Calculated properties

Q: What does PBE0-D3(BJ)//ωB97X-D3(BJ) give for the gas-phase bond fission of MoOS yielding MoS + O (remark: not checked against measurements)?
A: The bond dissociation energy at 0 K is 6.04 eV.